DFT results

MACE-MPA-0 (machine-learned potential) run on Ca3Pd2 (P4/mbm) (remark: without LO-TO splitting) finished: highest Γ-point phonon frequency = 198 cm⁻¹
DFT-PBEsol run on RbCaBrI2 (P21/m) (remark: without LO-TO splitting) finished: highest Γ-point phonon frequency = 223 cm⁻¹
PET-OMat-S (machine-learned potential) run on MoCo5Pt6 (Immm) (remark: without LO-TO splitting) finished: highest Γ-point phonon frequency = 234 cm⁻¹
MACE-MPA-0 (machine-learned potential) run on BaPt3As (Cmcm) (remark: without LO-TO splitting) finished: highest Γ-point phonon frequency = 201 cm⁻¹
MACE-MPA-0 (machine-learned potential) run on FePdNi4 (C2/m) (remark: without LO-TO splitting) finished: highest Γ-point phonon frequency = 242 cm⁻¹
MACE-MPA-0 (machine-learned potential) run on MgLa2Co2 (Immm) (remark: doubtful: it relaxed to a cell whose proportions differ from the given one's by over 8%; without LO-TO splitting) finished: highest Γ-point phonon frequency = 239 cm⁻¹
rVV10 run on PtTa2Se6 (C2/m) (remark: without LO-TO splitting) finished: highest Γ-point phonon frequency = 241 cm⁻¹
MACE-MPA-0 (machine-learned potential) run on ordered Ba0.25Ca0.75Se (P4/mmm) (remark: without LO-TO splitting) finished: highest Γ-point phonon frequency = 207 cm⁻¹
DFT-PBEsol run on ordered Cd0.8Hg0.2Te (Cm) (remark: without LO-TO splitting) finished: highest Γ-point phonon frequency = 152 cm⁻¹
EAM (force field) run on Ti3Fe2Al (P4/mmm) (remark: doubtful: it relaxed to a cell whose proportions differ from the given one's by over 8%; without LO-TO splitting) finished: highest Γ-point phonon frequency = 283 cm⁻¹
PET-MAD-S 1.6 (machine-learned potential) run on Zr3CP (Cmcm) (remark: without LO-TO splitting) finished: highest Γ-point phonon frequency = 604 cm⁻¹
DFT-PBEsol run on Sc2Cu2Bi (P4/mbm) (remark: without LO-TO splitting) finished: highest Γ-point phonon frequency = 249 cm⁻¹
MACE-MPA-0 (machine-learned potential) run on Ti2IrO5 (C2/m) (remark: without LO-TO splitting) finished: highest Γ-point phonon frequency = 651 cm⁻¹
DFT-PBEsol run on Sr2Ag2In (C2/c) (remark: without LO-TO splitting) finished: highest Γ-point phonon frequency = 139 cm⁻¹
DFT-PBEsol run on Nb6Mo5Mn (Immm) (remark: without LO-TO splitting) finished: highest Γ-point phonon frequency = 262 cm⁻¹
PET-MAD-S 1.6 (machine-learned potential) run on Ra2CaWO6 (Fm-3m) (remark: without LO-TO splitting) finished: highest Γ-point phonon frequency = 705 cm⁻¹
DFT-PBEsol run on TiMnAl2 (P4/mmm) (remark: without LO-TO splitting) finished: highest Γ-point phonon frequency = 335 cm⁻¹
DFT-PBEsol run on MnPt4Ni5 (P4/m) (remark: without LO-TO splitting) finished: highest Γ-point phonon frequency = 255 cm⁻¹
PET-OMAD-S (machine-learned potential) run on Ti2VN3 (P21/m) (remark: without LO-TO splitting) finished: highest Γ-point phonon frequency = 610 cm⁻¹
DFT-PBEsol run on HfAuCuZn (F-43m) (remark: without LO-TO splitting) finished: highest Γ-point phonon frequency = 155 cm⁻¹
PET-OMAD-S (machine-learned potential) run on InGaSe3 (Cc) (remark: without LO-TO splitting) finished: highest Γ-point phonon frequency = 265 cm⁻¹
PET-OMAD-S (machine-learned potential) run on Ag8Al (I4/mmm) (remark: without LO-TO splitting) finished: highest Γ-point phonon frequency = 198 cm⁻¹
MACE-MPA-0+D3(BJ) (machine-learned potential) run on InSb5Se4Te5 (Cm) (remark: without LO-TO splitting) finished: highest Γ-point phonon frequency = 185 cm⁻¹
DFT-PBEsol run on MgSc3In2 (P-3m1) (remark: without LO-TO splitting) finished: highest Γ-point phonon frequency = 264 cm⁻¹
MACE-MPA-0 (machine-learned potential) run on HfZn8 (I4/mmm) (remark: without LO-TO splitting) finished: highest Γ-point phonon frequency = 166 cm⁻¹
PET-OMAD-S (machine-learned potential) run on La2Pd6Sn (P-3m1) (remark: without LO-TO splitting) finished: highest Γ-point phonon frequency = 225 cm⁻¹
PET-MAD-S 1.6 (machine-learned potential) run on RhPt2Bi4 (C2/m) (remark: without LO-TO splitting) finished: highest Γ-point phonon frequency = 154 cm⁻¹
PET-MAD-S 1.6 (machine-learned potential) run on CsThS2F (P21/m) (remark: without LO-TO splitting) finished: highest Γ-point phonon frequency = 461 cm⁻¹
EAM (force field) run on Zr2Co3Al (P63/mmc) (remark: without LO-TO splitting) finished: highest Γ-point phonon frequency = 377 cm⁻¹
PET-OMat-S (machine-learned potential) run on Sc5SbTe4 (I4/m) (remark: without LO-TO splitting) finished: highest Γ-point phonon frequency = 210 cm⁻¹
DFT-PBEsol run on KPtF6 (potassium hexafluoroplatinate(V)) (R-3m) (remark: without LO-TO splitting) finished: highest Γ-point phonon frequency = 620 cm⁻¹
DFT-PBEsol run on Ag2NiGaF8 (Cmmm) (remark: without LO-TO splitting) finished: highest Γ-point phonon frequency = 542 cm⁻¹